DFT results

With rev-vdW-DF2, we obtain for CHCH(O)CHC on Ru(0001) a shortest bond from adsorbate C to surface Ru of 2.00 Å, a shortest bond from adsorbate O to surface Ru of 2.04 Å, a longest C-C bond length within the adsorbate of 1.56 Å, a longest C-H bond length within the adsorbate of 1.12 Å and a C-O bond length within the adsorbate of 1.49 Å.

With HSE06-D3(BJ)//r2SCAN+rVV10, we obtain for the etch reaction GaF3(s) + 2 HNMe2(g) → GaF(NMe2)2(g) + 2 HF(g) of GaF<sub>3</sub>(s) [R-3c] (remark: only r2SCAN+rVV10 has a lab check's verdict) an overall reaction energy per atom removed of 3.20 eV.

Calculations on an atomic N adlayer on the Ni/Si-terminated NiSi(010) surface (b < a < c) (in-plane cell area 1.16 nm²) with RPBE//rev-vdW-DF2 (remark: not checked against measurements; the surface itself rearranges) yield a mean formation energy per adsorbate (8.7 per nm², against N2(g)) of -0.32 eV, a mean formation energy per adsorbate (10.4 per nm², against N2(g)) of -0.15 eV, a mean formation energy per adsorbate (12.1 per nm², against N2(g)) of -0.06 eV and a mean formation energy per adsorbate (13.9 per nm², against N2(g)) of 0.07 eV.

With r2SCAN+rVV10, we obtain for the band of the scissor of SiH2 bonded to two Ge (one mode per cell) at the reacting site after the step SiH2(g) → SiH2* (at neighbouring atoms of two dimers in one row (bare Ge and bare Ge)) on clean (2 × 1) Si(001) surface (in-plane cell area of 2.4 nm²) (remark: not checked against measurements; this method's intensities are noisy on Si and Ge, and weak ones by twofold or more; the product may have lower forms) an infrared intensity (per cell, field normal to the surface) of 49 km/mol.

With rev-vdW-DF2, we obtain for I overlayer of adatoms on Si-terminated NiSi<sub>2</sub>(111) (in-plane cell area 1.15 nm²) (remark: not checked against measurements) a mean formation energy per adsorbate (0.9 per nm², against I2(g)) of -1.40 eV, a mean formation energy per adsorbate (1.7 per nm², against I2(g)) of -1.41 eV, a mean formation energy per adsorbate (2.6 per nm², against I2(g)) of -1.39 eV, a mean formation energy per adsorbate (3.5 per nm², against I2(g)) of -1.33 eV, a mean formation energy per adsorbate (4.3 per nm², against I2(g)) of -1.28 eV and a mean formation energy per adsorbate (5.2 per nm², against I2(g)) of -1.23 eV.

Calculations on the bond scission of adsorbed SiH<sub>3</sub>SiH<sub>2</sub>SiH<sub>2</sub> that gives SiH<sub>3</sub>SiH<sub>2</sub>* and SiH<sub>2</sub>* on Si-terminated MoSi<sub>2</sub>(112) with the tetragonal crystal structure with optB88-vdW//rev-vdW-DF2 (remark: not checked against measurements) yield a reaction energy (each species adsorbed separately) of -0.43 eV.

With rev-vdW-DF2, we obtain for a 4-layer stack of WSe2 in AbA BcB CaC AbA stacking (sites lettered from the bottom, anions in capitals, doped by two symmetric gates, carriers at 300 K, atoms held fixed, steps are vacuum above minus below, each extrapolated to the plane midway between the outermost atoms) (remark: the same calculation in r2SCAN+rVV10 missed its lab check) an electrostatic potential step with 3×10¹³ holes per cm² of -39.6 mV, an electrostatic potential step with 1×10¹³ holes per cm² of -105.9 mV, an electrostatic potential step with 0.3×10¹³ holes per cm² of -142.2 mV, an electrostatic potential step with no carriers of -160.5 mV, an electrostatic potential step with 0.3×10¹³ electrons per cm² of -140.0 mV and an electrostatic potential step with 1×10¹³ electrons per cm² of -100.2 mV.

Calculations on a C atom (bonded to 3 H and O; one of 4 alike) of intact adsorbed Sn(OMe)4 on (101) surface of α-cristobalite SiO<sub>2</sub> with a single-silanol density of 4.9 nm⁻² (areal coverage of 0.61 per square nanometer) with HSE06 ΔSCF on r2SCAN+rVV10 geometries (remark: its lab check passed, but had no case like this) yield a core-level C 1s binding energy (from the vacuum level of the adsorbate-free surface, calibrated to one measured line) of 291.57 eV.